GGA-PBEsol run on B2 TiRu, uniaxial ε_[111] = -4.5%, ε⊥ = 0 finished: lowest optical phonon at the zone centre (negative if imaginary) = 244.1 cm⁻¹
GGA-PBEsol run on TaZn3 (space group P-6m2) finished: lowest optical phonon at the zone centre (negative if imaginary) = 73.19 cm⁻¹, resistivity from phonons at 300 K (in the basal plane) = 23.06 μΩ cm, resistivity from phonons at 300 K (along c) = 54.89 μΩ cm, electron-phonon coupling constant λ = 1.012, electrons' mean free path at 300 K = 4.626 nm